Simulation summary

Calculations on ordered CdS0.4Se0.2Te0.4 (R3m, No. 160) (-2.25% uniaxial strain along [0001], other dimensions held) with r2SCAN yield a calculated bandgap energy of 0.53 eV.
With PW91, we obtain for CuZrP (P-62m, No. 189) (remark: doubtful: it includes the strain energy of another functional's geometry) an E_form of -0.78 eV per atom.